- NbW₃CN₃ (space group Pmm2, #25): DFT-HSE06 density of electronic states g(E) within roughly 0.2 eV on either side of the Fermi level 0.331 states/eV per atom
- Ag₅In (space group P-62m, #189): optB88-vdW density of electronic states g(E) within roughly 0.2 eV on either side of the Fermi level 0.287 states/eV per atom
- Mg₂HfZrPt₄ (space group P4/mmm, #123): DFT-HSE06 density of electronic states g(E) within roughly 0.2 eV on either side of the Fermi level 0.397 states/eV per atom
- BaYPt₂ (space group Amm2, #38): r2SCAN+rVV10 density of electronic states g(E) within roughly 0.2 eV on either side of the Fermi level 0.453 states/eV per atom, average v_F 4.934 10⁵ m/s
- RbSrMg₄ (space group F-43m, #216), on the lattice of BaSrMg4: MS0 (remark: doubtful) density of electronic states g(E) within roughly 0.2 eV on either side of the Fermi level 0.786 states/eV per atom
- Au3Ag (space group Cmmm): HSE03 density of electronic states g(E) within roughly 0.2 eV on either side of the Fermi level 0.267 states/eV per atom, average v_F 13.05 10⁵ m/s
- AgLaZnIn₂ (space group I-4m2, #119): r2SCAN+SOC density of electronic states g(E) within roughly 0.2 eV on either side of the Fermi level 0.398 states/eV per atom
- In2Au4AsBi (space group I4/mmm): AM05 (remark: doubtful) density of electronic states g(E) within roughly 0.2 eV on either side of the Fermi level 0.473 states/eV per atom
- Ti₄C₂AsP (space group P-6m2, #187), on the lattice of Ti4C2SbP: HISS density of electronic states g(E) within roughly 0.2 eV on either side of the Fermi level 0.525 states/eV per atom
- Au2GeSb (space group R-3m): optB88-vdW density of electronic states g(E) within roughly 0.2 eV on either side of the Fermi level 0.443 states/eV per atom, average v_F 10.43 10⁵ m/s
- SrMgCd₂Zn₂ (space group P-3m1, #164): OFR2 density of electronic states g(E) within roughly 0.2 eV on either side of the Fermi level 0.435 states/eV per atom
- Cu₃Al₅ (space group Fmm2, #42), on the lattice of Ag3Al5: HISS density of electronic states g(E) within roughly 0.2 eV on either side of the Fermi level 0.274 states/eV per atom
- RbTaF₃ (space group Pm-3m, #221), -2.25% biaxial strain in the (001) plane: DFT-HSE06 density of electronic states g(E) within roughly 0.2 eV on either side of the Fermi level 0.701 states/eV per atom, ⟨σ_∥⟩ (tension positive) -1.587 GPa
- CaNbO₃ (space group R3c, #161): DFT-r2SCAN density of electronic states g(E) within roughly 0.2 eV on either side of the Fermi level 0.324 states/eV per atom
- SnGe₃ (space group R3m, #160), +1.5% biaxial strain in the (0001) plane, other dimensions held: DFT-HSE06 density of electronic states g(E) within roughly 0.2 eV on either side of the Fermi level 0.026 states/eV per atom
- AlB₃As₄ (space group R3m, #160): DFT-PBEsol density of electronic states g(E) within roughly 0.2 eV on either side of the Fermi level 0.087 states/eV per atom, VRH shear modulus G 70.86 GPa, isotropic Young's modulus in the Voigt–Reuss–Hill (VRH) scheme 174.6 GPa, elastic modulus C11 202.8 GPa, elastic modulus C12 38.51 GPa, elastic modulus C13 60.09 GPa